InGaZnO₄ (space group P2/m, monoclinic), Rh-for-Ga substitution (Rh_{Ga}), Ga and Zn ordered in rows, charge -1, spin 1/2, about Cs symmetry | PBEsol on HSE06 geometries | net unpaired spin on all gallium atoms combined: 0.00 electrons | net unpaired spin on all indium atoms combined: -0.01 electrons | net unpaired spin on all oxygen atoms combined: 0.22 electrons | net unpaired spin on all rhodium atoms combined: 0.74 electrons | net unpaired spin on all zinc atoms combined: 0.04 electrons
HfZrO₄ (space group Pc, monoclinic), Ga–Y complex (Ga_{Hf}–Y_{Hf}), polar orthorhombic phase, Hf and Zr in alternate (001) planes, charge -1, spin 1/2, about C1 symmetry | PBEsol on HSE06 geometries (remark: a lower, rearranged state exists) | net unpaired spin on all gallium atoms combined: -0.01 electrons | net unpaired spin on all hafnium atoms combined: 0.00 electrons | net unpaired spin on all oxygen atoms combined: 1.02 electrons | net unpaired spin on all yttrium atoms combined: 0.00 electrons | net unpaired spin on all zirconium atoms combined: -0.01 electrons
alpha-GaN, P–N complex (P_{N}–Nᵢ), charge 0, spin 1/2, about Cs symmetry | r²SCAN on HSE06 geometries | net unpaired spin on all gallium atoms combined: 0.07 electrons | net unpaired spin on all nitrogen atoms combined: 0.35 electrons | net unpaired spin on all phosphorus atoms combined: 0.59 electrons
beta-Ga2O3 (space group C2/m), Li on Ga's site next to Si on Ga's site, charge +1, spin 1, on the Ga site with 4 O at a mean 1.84 Å and the Ga site with 4 O at a mean 1.84 Å, about C1 symmetry | PBEsol on HSE06 geometries | net unpaired spin on all gallium atoms combined: -0.03 electrons | net unpaired spin on all lithium atoms combined: -0.01 electrons | net unpaired spin on all oxygen atoms combined: 2.04 electrons | net unpaired spin on all silicon atoms combined: 0.00 electrons